Calculated properties

formula	symmetry	system	functional	remark	result
D019 PuGa<sub>3</sub>	-	-	HSE	not the ground state	density of states within about 0.4 eV of the Fermi energy 0.318 states/eV per atom; spin polarization near the Fermi level 10.34 %; maximum spin magnetic moment on a single atom 4.747 Bohr magnetons
Rh6Ni5	P-1	-	MACE-MPA-0 (machine-learned potential)	-	shear modulus (VRH average) 102.2 GPa; Hill-averaged Young's modulus 267.2 GPa; Poisson's ratio (Voigt–Reuss–Hill average) 0.307; aggregate compressional wave velocity V<sub>P</sub> 5.874 km s⁻¹; polycrystalline shear wave velocity 3.102 km s⁻¹; elastic-constant Debye temperature T<sub>D</sub> 439.8 K
Zr3PdAu2Zn3	P-62m	(10-10) surface, 19.3 Å film	MACE-MPA-0 (machine-learned potential)	-	surface energy per unit area 1.6 J/m^2
orthorhombic Mn<sub>2</sub>BrI<sub>5</sub>	Amm2, #38	-	r2SCAN+rVV10	-	density of states within about 0.4 eV of the Fermi energy 0.670 states/eV per atom; spin polarization near the Fermi level 78.40 %; maximum spin magnetic moment on a single atom 4.046 Bohr magnetons
LaSc<sub>5</sub>Zn<sub>4</sub>	-	(101) film, with a thickness of about 10 Å, orientation given in the ordered crystal's own axes	GGA-PBEsol	-	WF 3.6 eV
MnRhCoZn	F-43m	(110) surface, 4.1 Å film	DFT-LDA	-	net magnetization 1.3 μB/atom
rhombohedral TiAl<sub>2</sub>Cu<sub>2</sub>	R-3m, #166	-	MACE-MPA-0 (machine-learned potential)	-	ΔE<sub>f</sub> -0.2 eV atom⁻¹
tetragonal Np<sub>2</sub>Rh<sub>2</sub>In	P4/mbm, #127	-	PBEsol+D3(BJ)-ATM	-	net magnetization 1.3 μB/atom